Computed values

Li3Au (Fm-3m), (110) surface, 11.0 Å film by DFT (PBEsol) => avg. NN distance r_NN 2.643 Å, film thickness t from the outermost nuclear positions 9.188 Å, minimum distance between any two atoms 2.577 Å
CsO3Cl (Pmn21), (1 0 0) face, 6.6 Å slab by DFT (PBE) => avg. NN distance r_NN 1.840 Å, film thickness t from the outermost nuclear positions 5.317 Å, minimum distance between any two atoms 1.503 Å